First-principles data

According to ωB97X-D3(BJ), the product complex (PC) for the ligand exchange GeH4(g) + AlCl3(g) → GeH3Cl(g) + AlHCl2(g) (multiplicity = 1) has an Al–H distance (bond formed in the reaction) of 1.57 Å and an aluminum-hydrogen bond order from Mayer analysis for the bond that the reaction forms of 0.96.